First-principles data

At the r2SCAN+SOC level, neutral bismuth on the gold site (site 2 of 2) in Au$_{4}$In$_{10}$Bi (space group P$\bar{1}$) (supercell of 30 atoms) shows a density of states within about 0.4 eV of the Fermi energy of 0.351 states/eV per atom.

At the r2SCAN+SOC level, a neutral missing bismuth atom (9-fold site) in Ba$_{7}$Bi$_{3}$O$_{2}$ (space group I4/mmm) (supercell of 24 atoms) shows a density of states within about 0.4 eV of the Fermi energy of 0.584 states/eV per atom.

At the r²SCAN level, neutral gallium on the scandium site (14-fold site) in Sc$_{5}$Ga$_{2}$Si (space group Fmmm) (supercell of 32 atoms) shows a density of states within about 0.4 eV of the Fermi energy of 0.889 states/eV per atom.

At the rSCAN level, a neutral platinum interstitial in BaPtAl$_{6}$ (space group P4/mmm) (supercell of 32 atoms) shows a density of states within about 0.4 eV of the Fermi energy of 0.281 states/eV per atom.

At the HSEsol level, BaAu3Ga2 (space group P6/mmm) shows a density of states within about 0.4 eV of the Fermi energy of 0.382 states/eV per atom.

According to r2SCAN+SOC, RuPt4 (space group I4/m) has a density of states within about 0.4 eV of the Fermi energy of 1.241 states/eV per atom.

At the LAK level, Ti$_{4}$Co$_{7}$Ge$_{3}$Si$_{3}$ (space group R3m) shows a density of states within about 0.4 eV of the Fermi energy of 0.742 states/eV per atom.

At the GGA-PBEsol level, boron replacing nitrogen (site 4 of 8) in Ti$_{2}$Mo$_{5}$CrN$_{8}$ (space group P3m1) (3.12% B substitution) shows a density of states within about 0.4 eV of the Fermi energy of 0.496 states/eV per atom, a net μ$_{spin}$ per cell of 0.000 μB and a maximum site-projected spin moment of 0.000 μB.

According to GGA-PBEsol, Cu substituting for Zn in TaRh2Zn (space group I4/mmm) (1 in 8) has a density of states within about 0.4 eV of the Fermi energy of 0.329 states/eV per atom.

At the rVV10 level, mercury replacing gold in Ni$_{4}$AuIn (space group F$\bar{4}$3m) (substituted fraction x = 1/4) (remark: not the ground state; doubtful) shows a density of states within about 0.4 eV of the Fermi energy of 1.188 states/eV per atom.

At the r²SCAN level, a neutral missing zinc atom in Ag$_{2}$ZnGeTe$_{4}$ (space group I$\bar{4}$2m) (supercell of 32 atoms) shows a density of states within about 0.4 eV of the Fermi energy of 0.379 states/eV per atom.

According to BEEF-vdW, a neutral Cu vacancy in YCo3Cu2 (space group P6/mmm) (36-atom cell) has a density of states within about 0.4 eV of the Fermi energy of 0.876 states/eV per atom, a spin polarization near the Fermi level of -52.56 %, a net μ$_{spin}$ per cell of 22.38 μB and a maximum site-projected spin moment of 1.435 μB.

At the DFT-LDA level, Ta$_{3}$Ir$_{5}$ (space group Cmmm) shows a density of states within about 0.4 eV of the Fermi energy of 0.689 states/eV per atom.

According to optB86b-vdW, PdAu5 (space group P2/m) has a density of states within about 0.4 eV of the Fermi energy of 0.301 states/eV per atom.

According to HSE, a neutral Li vacancy in LiSnS2 (space group R-3m) (28-atom cell) has a density of states within about 0.4 eV of the Fermi energy of 0.304 states/eV per atom.

According to GGA-PBEsol, YRhSb (space group F$\bar{4}$3m) has a density of states within about 0.4 eV of the Fermi energy of 0.923 states/eV per atom.